Simulation summary

According to RPBE//rev-vdW-DF2, the reaction Ir(CH2CHCHCH2)(Cp)* → Ir(cyclo[CCHCHCHCH])(CH2CHCHCH2)* + H* on Ir(111) precovered with 7.4 O per nm² (1.61 nm² cell) has a transition-state energy relative to that on the clean surface, both referenced to the gas phase of 0.03 eV. At the DFT-HSE06 level, Zr on Si's site near the interface of Hf0.5Zr0.5O2/SiO2 on Si(001) (interface 4 (bottom Si(001) face against a-SiO2), d = 2.5 Å into the SiO2, site bonded to 4 O atoms) (remark: one site in one model) shows a net spin magnetic moment in charge state 0 of 0.00 μB, a Zr–O bond length, the shortest bond of the Zr atom, in charge state 0 of 1.913 angstrom and an IAO-based partial atomic charge on Zr at total charge 0 of 1.65 e. At the HSE06 ΔSCF on r²SCAN+rVV10 geometries level, a surface Al atom (bonded to F and 3 N; 1.7 Å below the adsorbate-free surface's top heavy atom; one of 2 alike) beside intact adsorbed WF6 on F/AlN(0001) at θ = 0.75 F per surface Al (adsorption density 1.00 nm⁻²) (remark: its lab check passed, but had no case like this; the slab has an unscreened polarization field; the slab's own field lowers the top's lines by roughly 0.55 eV against the substrate's; a bond of the surface opens) shows a binding energy offset of the aluminum 2p3/2 photoemission peak from the substrate's own peak of -0.33 eV. According to HSE06 on r²SCAN geometries, an O atom (bonded to 1 Ga and 2 Zn; 2.84 Å from the defect) at an O vacancy holding one H (charge -1; as H on metal; the missing O was bonded to 1 In, 1 Ga and 2 Zn; nearest metals Ga at 1.9 Å, Zn at 2.1 Å, In at 2.4 Å, Zn at 2.6 Å and In at 3.3 Å) in amorphous In-Ga-Zn oxide (In:Ga:Zn = 1:1:4) (remark: such values missed their lab check; a learned potential made the glass; it may ionize in a larger cell; metals trap two of the electrons, and in HSE06 such forms are almost never as stable as charge +1) has an oxygen-17 quadrupolar coupling C_Q of 5.93 MHz. According to rev-vdW-DF2, the band of the antisymmetric C-H stretch of CH3 bonded to C (4 modes per cell) at the reacting site after the step Ru(dmbd)(CO)3 → Ru(dmbd)(CO)2* + CO (dmbd = 2,3-dimethylbutadiene) on hydroxylated α-Al2O3(0001) (15.3 bridging OH/nm²) (1.4 nm² supercell) (remark: not checked against measurements; the product may have lower forms) has an infrared band strength per cell for out-of-plane polarisation of 6.4 km/mol. According to DD-PBE0 on HSE06 geometries, a complex of a substitutional Ga impurity at the Si site and a substitutional Mg impurity at the Si site in 4H-SiC (P63mc, no. 186) (4H polytype, charge 0, spin 3/2, on the hexagonal site of Si and the quasi-cubic site of Si, about Cs symmetry, nucleus: Si with 4 C at 1.86 to 1.88 Å, 3.89 Å from the atom with the most spin, mean of 2 alike) has a Voronoi spin population of the atom of 0.008 electrons. According to DFT-HSE06, a substitutional K impurity at the Ga site in GaN (gallium nitride) (charge +1, spin 3/2, about Cs symmetry, nucleus: N with 4 Ga at 1.94 to 1.95 Å, 2.87 Å from the atom with the most spin, mean of 3 alike) (remark: a state with opposed spins is lower; the ground state is unsure) has a nitrogen-14 hyperfine interaction tensor eigenvalue closest to zero of 0.78 MHz, an intermediate-magnitude principal value of the ¹⁴N hyperfine tensor of 0.80 MHz, a largest-magnitude principal component of the nitrogen-14 hyperfine interaction of 3.52 MHz and a core-polarization correction to the ¹⁴N Fermi-contact hyperfine coupling of -0.86 MHz. At the HSE06 ΔSCF on r²SCAN geometries level, a complex of a substitutional As impurity at the Te site and a Te vacancy in CdTe (cadmium telluride) (charge +1, atom: Cd with 1 As at 2.54 Å and 2 Te at 2.81 Å, 2.5 Å from the defect) (remark: such values missed their lab check, which had only other elements) shows a Cd 3d binding energy shift with respect to the pristine bulk of 0.28 eV. At the DD-PBE0 on HSE06 geometries level, a complex of a substitutional La impurity at the Hf site and a substitutional Ta impurity at the Hf site in monoclinic HfO2 (P21/c, no. 14) (charge -1, spin 1/2, about C1 symmetry, nucleus: Hf with 7 O at 2.05 to 2.23 Å, 3.39 Å from the atom with the most spin) (remark: hardly checked against measurements for such a metal; the isotropic part lacks core polarization) shows an isotropic hyperfine coupling constant of ¹⁷⁷Hf of 22.0 MHz and a dipolar ¹⁷⁷Hf hyperfine coupling constant T (A∥ = a_iso + 2T) of -0.41 MHz. At the DFT-r2SCAN level, the recoil ejection of F from the surface of rearranged form of amorphous InGaZnO4 with OH, then modified (added HF: 5.2 per nm²) (kick along the outward normal to the F atom, which has 1 F-Zn bond to the surface and lies 0.69 Å below the highest atom, 1.16 nm² cell at 0 K) (remark: not checked against measurements; a learned potential made the glass) shows an unrelaxed removal energy of neutral F (all atoms fixed) of 6.06 eV. At the collision-limit rate theory on ωB97M-V//ωB97X-D3(BJ) level, the gas-phase protolysis Ti(NH2)F3 + NH3 → Ti(NH2)2F2 + HF (remark: this method missed its lab check on rates; no saddle was found, and the real rate may be far lower) shows an upper limit to log₁₀ k at 100 °C (high-pressure limit, k in cm³ molecule⁻¹ s⁻¹) of -23.4, an upper limit to log₁₀ k at 200 °C (high-pressure limit, k in cm³ molecule⁻¹ s⁻¹) of -20.4, an upper limit to log₁₀ k at 300 °C (high-pressure limit, k in cm³ molecule⁻¹ s⁻¹) of -18.4 and an upper limit to log₁₀ k at 400 °C (high-pressure limit, k in cm³ molecule⁻¹ s⁻¹) of -16.9. At the r²SCAN-D4//ωB97X-D3(BJ) level, the reactant complex of the gas-phase abstraction Ru(cymene)(chd) + CH3 → Ru(cyclo[CH2CHCHCHCHCH])(cymene) + CH4 (doublet; chd: 1,3-cyclohexadiene, cymene: p-cymene) (remark: not checked against measurements) shows a H(298 K) − ΣH(free reactants, 298 K) of -4.0 kJ mol⁻¹. According to r²SCAN with HSE06 band edges, interstitial Si in InAlP2 (P-4m2) (remark: a lower state may be missing) has a zero-phonon transition energy for electron capture by the q = +1 defect of 1.30 eV, a lattice relaxation energy for electron capture by the +1 charge state of 0.55 eV, a mean energy of the phonons coupled to electron capture by a center of charge +1 of 26 meV, a lower bound on the Huang–Rhys factor S for electron capture in charge state +1 of 20.9, a classical ΔEb for nonradiative electron capture at charge +1 of 0.26 eV and an emission linewidth at room temperature for electron capture by the +1 charge state of 0.41 eV. At the BEEF-vdW on rescaled rev-vdW-DF2 geometries level, substitutional Mo at the Ti site 1.1 Å below the Si/Ti-terminated Ti5Si3(0001) surface (remark: the same calculation in rev-vdW-DF2 missed its lab check on pure metals) shows a substitutional formation energy E_form (Mo supplied by solid molybdenum, Ti removed to solid titanium) of 0.28 eV and a segregation energy relative to the equivalent site 3.8 Å below the surface (negative if this site is favored) of 0.09 eV. According to r²SCAN molecular dynamics, the silicon recoil atom in SiO2 (α-quartz structure, PKA coordinated by 4 O, 180-atom supercell, T = 0 K, recoil direction ~3° from [0001] and 42° from the direction to a bonded neighbor, impact parameter 0.9 Å to the O atom 4.3 Å ahead, single trajectory at a PKA energy of 46.9 eV) has a distance of the primary knock-on atom (PKA) from its initial position at 36.71 fs of 4.31 angstrom, a distance of the primary knock-on atom (PKA) from its initial position at 55.16 fs of 5.02 angstrom, a distance of the primary knock-on atom (PKA) from its initial position at 82.89 fs of 5.85 angstrom, a distance of the primary knock-on atom (PKA) from its initial position at 124.14 fs of 6.39 angstrom, a distance of the primary knock-on atom (PKA) from its initial position at 184.8 fs of 6.29 angstrom and a distance of the primary knock-on atom (PKA) from its initial position at 275.71 fs of 5.49 angstrom. According to LAK on r²SCAN geometries, a Zn atom (bonded to 4 O; 2.41 Å from the defect) at interstitial H (charge +1; as a hydroxyl; nearest metals Zn at 2.4 Å, In at 2.5 Å, In at 2.6 Å, In at 2.7 Å and Zn at 2.8 Å) in amorphous In-Zn oxide (In:Zn = 2:1) (remark: such values missed their lab check; a learned potential made the glass) has a C_Q (e²qQ/h) of ⁶⁷Zn of 21.4 MHz.